DFT results

hybrid DFT (HSE06) gives a Li substitutional on Ga (Li_Ga) in wurtzite GaN (P6_3mc) (charge +1, spin 3/2, about Cs symmetry, nucleus: Ga with 4 N at 1.92 to 1.95 Å, 1.95 Å from the atom with the most spin, mean of 4 alike) (remark: a lower, rearranged state exists; the ground state is unsure) a nuclear quadrupole coupling constant (NQCC) of gallium-69 of 13.9 MHz, an EFG asymmetry (V_xx − V_yy)/V_zz of 0.37, an integrated spin magnetization in the atom's Voronoi volume of -0.006 electrons, an integrated s spin density inside the atomic PAW sphere of -0.006 electrons, an atomic p spin population ρ_p (PAW sphere) of -0.009 electrons and an integrated d spin density inside the atomic PAW sphere of 0.010 electrons.